Calculated properties

| formula | space group | system | theory | result |
|---|---|---|---|---|
| rhombohedral Ga4BP5 | R3m | neutral V(P) defect (site 1 of 5), supercell size: 40 atoms | DFT-r2SCAN | computed electronic gap between occupied and empty levels 0.193 eV |
| orthorhombic SnSi7C8 | Pmm2 | Ge(Si) defect (site 5 of 5), x_Ge = 7.14% | DFT-HSE06 | computed largest energy gap near the Fermi level 1.865 eV; computed electronic gap between occupied and empty levels 1.865 eV |
| Pb3Se2Te | P-3m1 | (10-10) surface, 11.4 Å film | DFT-HSE06 | mean nearest-neighbour distance 2.906 angstrom; vertical distance between the film's topmost and bottommost nuclei 9.982 angstrom; minimum nearest-neighbour distance 2.786 angstrom |
| monoclinic Cd2Zn3Hg3S2Te6 | C2 | - | DFT-PBEsol | average volume per atom 29.4 Å3/atom |
| YCu3Al2 | P6/mmm | neutral Cu vacancy, 36-atom cell | DFT-HSE06 | density of states N(E) averaged over approximately E_F ± 0.4 eV 0.381 states/eV per atom |
| MnNiCu2 | I4/mmm | Fe substituting for Mn, 1 in 9 | DFT-r2SCAN | density of states N(E) averaged over approximately E_F ± 0.4 eV 0.423 states/eV per atom; electron spin polarization in an energy window around E_F -25.89 %; M_tot per cell 38.79 μ_B; largest atomic spin magnetic moment 3.829 μ_B |
| monoclinic MgZn3W4N8 | C2/m | - | GW (G0W0@r2SCAN) | computed E_gap 0.90 eV |
| cubic ThNiPb(110) surface | F-43m | 9.3 Å thick layer | HSEsol+SOC | computed minimum direct band gap 0.239 eV |